Calculated properties

Calculations on Mg substituting for Li in LiInP2O7 (P21) (1 in 6) with r2SCAN+D4 (remark: doubtful: the cell isn't fully relaxed) yield a net magnetic moment of the simulation cell (spin only) of 1 μB and a largest local spin magnetic moment μ_spin of 0.293 μB. Calculations on CdMg3S3Se (Amm2, No. 38) with PET-OMat-S+D3(BJ) (machine-learned potential) yield a ΔH_f of -1.2 eV per atom. Calculations on substitutional lead on the magnesium site in Mg3Y3Au2Al (P31m, No. 157) (sublattice concentration 1/9) with HSE06 hybrid DFT yield an average DOS within approximately ±0.4 eV of the Fermi level of 0.374 states/eV per atom. With HSE06 hybrid DFT, we obtain for Cu substituting for Pd in ZrPd2Au (I4/mmm) (1 in 16) an energy of substitution of 1.3 eV. Calculations on the (001) facet of rock-salt argentous fluoride (Fm-3m, No. 225) (t_film = 7.3 Å) with DFT-LDA yield an average DOS within approximately ±0.2 eV of the Fermi level of 0.297 states/eV per atom. Calculations on the (100) facet of Cd4HgS4Se (Imm2, No. 44) (t_film = 8.3 Å) with HISS yield a calculated electronic band gap of 2.5 eV. Calculations on a neutral selenium-on-sulfur antisite (site 2 of 5) in TaW3S5Se3 (P1, No. 1) (24 atoms per supercell, pure elements as reference) with rev-vdW-DF2 (remark: doubtful: it includes the strain energy of another functional's geometry) yield an E_form of 0.8 eV. Calculations on a neutral tungsten-on-silicon antisite (next to 1 Nb, 5 Si, 3 Ta and 1 W) in TaNbWSi6 (Fmm2, No. 42) (27-atom simulation cell) with r2SCAN meta-GGA yield an average DOS within approximately ±0.4 eV of the Fermi level of 0.297 states/eV per atom. Calculations on Pd7WAl16 (P4/mmm, No. 123) (two widely spaced dopants) with r2SCAN meta-GGA yield a shortest W–W distance of 5.879 Å. With MACE-MPA-0 (machine-learned potential), we obtain for substitutional nitrogen on the sulfur site (3-fold site) in Hf5S8 (R-3m, No. 166) (sublattice concentration 1/16) an energy of substitution of 0.2 eV. With SevenNet-l3i5 (machine-learned potential), we obtain for Zr3Mn3Ir3SiGe2 (Imm2) (remark: doubtful: it relaxed to a cell whose proportions differ from the given one's by over 8%) a Voigt–Reuss–Hill shear modulus of 42.93 GPa, a Hill Young's modulus E_H of 117.0 GPa, a highest phonon frequency at q = 0 for the cell used in the calculation of 268.2 cm⁻¹, a formation energy referenced to the F-43m phases of ZrMnIrGe and ZrMnIrSi of -3.351 meV atom⁻¹, an isotropic Poisson ratio (VRH) of 0.362 and a longitudinal sound velocity v_l (polycrystalline) of 4.254 km s⁻¹. Calculations on HfTa2TiSe8 (Cm, No. 8) with rVV10 yield an average DOS within approximately ±0.4 eV of the Fermi level of 0.436 states/eV per atom. Calculations on the (110) facet of Rh4PtGa5 (P4/mmm, No. 123) (t_film = 8.3 Å) with GAM yield an E_vac − E_F of 4.6 eV. Calculations on the (11-20) facet of NbMoN (P3m1, No. 156) (t_film = 4.6 Å) with MS0 yield an average DOS within approximately ±0.2 eV of the Fermi level of 1.006 states/eV per atom. Calculations on substitutional arsenic on the selenium site (site 2 of 3) in TiMo3S5Se3 (Cm, No. 8) (sublattice concentration 1/6) with DFT-LDA yield an average DOS within approximately ±0.4 eV of the Fermi level of 0.518 states/eV per atom. With DFT (PBEsol), we obtain for CoCu3 (P-6m2, No. 187) a V/N of 11 Å³/atom.